* B_ad on Al₃Ti(110) (Al termination), B areal density 1.4 nm⁻², minimum-energy site: rev-vdW-DF2 (remark: this method missed its lab check on pure metals) B chemisorption energy (gas ref. BH₃ − 3/2 H₂, exothermic negative) 0.26 eV
* atomic O on the Si-terminated PtSi(011) surface, axes b < a < c, 1.3 O atoms/nm², most stable site: rev-vdW-DF2 (remark: this method missed its lab check on pure metals; metastable, as a structure with a displaced host atom lies lower) reaction energy for H₂O(g) → O(ads) + H₂(g) (negative if exothermic) -0.33 eV
* adatom of carbon on the (100)-oriented molybdenum surface, C areal density 1.3 nm⁻², minimum-energy site: r²SCAN+rVV10 on rescaled rev-vdW-DF2 geometries (remark: the same calculation in rev-vdW-DF2 missed its lab check on pure metals) C adsorption energy relative to gas-phase CH₄ − 2 H₂ (negative = exothermic) -0.09 eV
* bare InP(111)A(2×2) slab, reaction InCH3(g) → InCH3* (adsorption of a growth species), surface supercell of 1.80 nm²: r²SCAN+rVV10 (remark: not checked against measurements) adsorption energy E(surface + adsorbate) − E(surface) − E(free adsorbate) -1.88 eV
* B(ads) on the (Si,Ti)-terminated (0001) face of Ti₅Si₃, B areal density 2.1 nm⁻², minimum-energy site: rev-vdW-DF2 (remark: this method missed its lab check on pure metals) B chemisorption energy (gas ref. BH₃ − 3/2 H₂, exothermic negative) -0.41 eV
* clean (110)-oriented GaAs surface, reaction Sb2(g) → Sb2* (adsorption of a growth species), surface supercell of 1.35 nm²: r²SCAN+rVV10 (remark: not checked against measurements) adsorption energy E(surface + adsorbate) − E(surface) − E(free adsorbate) -1.83 eV
* one Kr atom on free-standing graphene with a 16-atom hole (four rings, fused as in pyrene) whose 10 rim atoms are replaced by O: RPBE-D3(0) on r²SCAN+rVV10 geometries (remark: r2SCAN+rVV10 missed its lab check on the few such cases measured) E_ads (physisorption, negative = bound) -0.115 eV
* atomic S on the Si/Ti-terminated TiSi(210) surface, axes b < c < a, 1.0 S atoms/nm², most stable site: r²SCAN+rVV10 on rescaled rev-vdW-DF2 geometries (remark: the same calculation in rev-vdW-DF2 missed its lab check on pure metals) reaction energy for H₂S(g) → S(ads) + H₂(g) (negative if exothermic) -2.03 eV